KNaYScTe4 in P2/m
functional: HISS
calculated direct gap E_g,dir: 2.070 eV